Calculated properties

ZrTiS<sub>4</sub> (P2/m), two-dimensional structure, 2-layer slab
functional: rev-vdW-DF2
valence band maximum below the vacuum level: 6.23 eV

(100)-oriented Zn<sub>2</sub>SiO<sub>4</sub> surface (I-42m), 9.4 Å thin film
functional: r2SCAN
valence band maximum below the vacuum level: 8.03 eV